{"formula": "amorphous InGaZnO4", "case": "O atom (bonded to 2 In, 1 Ga and 1 Zn at 1.85 to 2.30 Å), defect-free, quenched sample 3", "xc": "r2SCAN", "remark": "such values missed their lab check; a learned potential made the glass", "¹⁷O QCC (C_Q) [MHz]": -2.04, "EFG asymmetry parameter η": 0.50}
{"formula": "amorphous oxide with a metal composition of In:Ga:Zn = 1:1:2", "case": "O atom (bonded to 1 In, 1 Ga and 1 Zn; 2.75 Å from the defect) at interstitial H (charge +1; as a hydroxyl; nearest metals Zn at 2.5 Å, Zn at 2.6 Å, In at 2.7 Å, In at 2.8 Å and Ga at 2.9 Å)", "xc": "HSE06 on r2SCAN geometries", "remark": "such values missed their lab check; a learned potential made the glass; includes a lasting rearrangement of the glass", "¹⁷O QCC (C_Q) [MHz]": 5.35}
{"formula": "amorphous oxide of In and Zn in the atomic ratio 1:3", "case": "O atom (bonded to 1 In and 3 Zn; 3.34 Å from the defect) at an O vacancy (charge 0; the missing O was bonded to 3 In and 1 Zn; nearest metals In at 2.0 Å, In at 2.0 Å, In at 2.7 Å, Zn at 2.7 Å and Zn at 2.9 Å)", "xc": "r2SCAN", "remark": "such values missed their lab check; a learned potential made the glass; it may ionize in a larger cell", "¹⁷O QCC (C_Q) [MHz]": -2.39, "EFG asymmetry parameter η": 0.51}
{"formula": "amorphous oxide of In and Ga in the atomic ratio 1:5", "case": "O atom (bonded to 1 In and 2 Ga; 3.33 Å from the defect) at an O vacancy (charge 0; the missing O was bonded to 1 In and 2 Ga; nearest metals In at 1.5 Å, Ga at 1.8 Å, Ga at 2.5 Å, Ga at 3.4 Å and Ga at 3.7 Å)", "xc": "LAK on r2SCAN geometries", "remark": "such values missed their lab check; a learned potential made the glass", "¹⁷O QCC (C_Q) [MHz]": 5.04}
{"formula": "amorphous Ga2O3", "case": "O atom (bonded to 3 Ga; 2.98 Å from the defect) at interstitial H (charge -1; as H on metal; nearest metals Ga at 1.6 Å, Ga at 2.8 Å, Ga at 2.9 Å, Ga at 3.0 Å and Ga at 3.2 Å)", "xc": "r2SCAN", "remark": "such values missed their lab check; a learned potential made the glass; usually not the lowest form at this charge", "¹⁷O QCC (C_Q) [MHz]": 4.24, "EFG asymmetry parameter η": 0.54}
{"formula": "amorphous oxide with a metal composition of In:Ga:Zn = 1:4:1", "case": "O atom (bonded to 3 Ga; 2.69 Å from the defect) at an O vacancy (charge 0; the missing O was bonded to 3 Ga; nearest metals Ga at 1.4 Å, Ga at 1.6 Å, Ga at 2.1 Å, Ga at 2.8 Å and Ga at 3.4 Å)", "xc": "r2SCAN", "remark": "such values missed their lab check; a learned potential made the glass", "¹⁷O QCC (C_Q) [MHz]": 6.58, "EFG asymmetry parameter η": 0.36}
{"formula": "amorphous oxide with a metal composition of In:Ga:Zn = 1:3:2", "case": "O atom (of a hydroxyl; neighbours Ga at 1.86 Å (which has 4 O), In at 2.13 Å (5 O); H at 0.973 Å; 0.97 Å from the defect) at interstitial H (charge +1; as a hydroxyl; nearest metals Ga at 2.3 Å, Zn at 2.7 Å, In at 2.7 Å, Ga at 2.9 Å and In at 2.9 Å)", "xc": "r2SCAN", "remark": "such values missed their lab check; a learned potential made the glass", "¹⁷O QCC (C_Q) [MHz]": 7.21, "EFG asymmetry parameter η": 0.77}
{"formula": "amorphous oxide with a metal composition of In:Ga:Zn = 10:1:1", "case": "O atom (bonded to 2 In and 1 Ga; 2.41 Å from the defect) at interstitial H (charge +1; as a hydroxyl; nearest metals In at 2.6 Å, In at 2.7 Å, In at 2.7 Å, Ga at 2.9 Å and In at 3.0 Å)", "xc": "HSE06 on r2SCAN geometries", "remark": "such values missed their lab check; a learned potential made the glass; the sign means little, as η is near 1", "¹⁷O QCC (C_Q) [MHz]": 4.12}
{"formula": "amorphous oxide of In and Ga in the atomic ratio 1:2", "case": "O atom (bonded to 2 In and 1 Ga at 1.85 to 2.22 Å), defect-free, melt-quenched sample 2", "xc": "r2SCAN", "remark": "such values missed their lab check; a learned potential made the glass", "¹⁷O QCC (C_Q) [MHz]": 5.89, "EFG asymmetry parameter η": 0.26}
{"formula": "amorphous oxide of In and Zn in the atomic ratio 1:1", "case": "O atom (bonded to 1 In and 3 Zn; 3.12 Å from the defect) at interstitial H (charge -1; as a hydroxyl; nearest metals Zn at 2.5 Å, Zn at 2.5 Å, Zn at 2.6 Å, In at 2.6 Å and In at 2.6 Å)", "xc": "HSE06 on r2SCAN geometries", "remark": "such values missed their lab check; a learned potential made the glass; metals trap two of the electrons, and in HSE06 such forms are almost never as stable as charge +1", "¹⁷O QCC (C_Q) [MHz]": 1.77}
{"formula": "amorphous oxide with a metal composition of In:Ga:Zn = 4:2:3", "case": "O atom (bonded to 1 In and 2 Ga at 1.84 to 2.33 Å), defect-free, melt-quenched sample 1", "xc": "r2SCAN", "remark": "such values missed their lab check; a learned potential made the glass", "¹⁷O QCC (C_Q) [MHz]": 5.55, "EFG asymmetry parameter η": 0.48}
{"formula": "amorphous oxide of Ga and Zn in the atomic ratio 5:1", "case": "O atom (bonded to 2 Ga; 3.11 Å from the defect) at interstitial H (charge +1; as a hydroxyl; nearest metals Ga at 2.3 Å, Ga at 2.4 Å, Zn at 2.4 Å, Ga at 2.7 Å and Ga at 2.8 Å)", "xc": "LAK on r2SCAN geometries", "remark": "such values missed their lab check; a learned potential made the glass; the sign means little, as η is near 1", "¹⁷O QCC (C_Q) [MHz]": -4.51}